DFT results

DFT-PBEsol predicts that Zr2InN (R-3m) has a Debye temperature Θ_D from the average sound velocity of 413.6 K. AM05 gives LaCu2InO4 (P-3m1) a Debye temperature Θ_D from the average sound velocity of 272.0 K. DFT-PBEsol gives Al2B4As3Sb3 (P3m1) a Debye temperature Θ_D from the average sound velocity of 435.9 K and a hole effective mass (harmonic mean over directions) of 0.252 m_e. DFT-PBEsol gives Mn2AlPb (I4mm) a Debye temperature Θ_D from the average sound velocity of 363.1 K.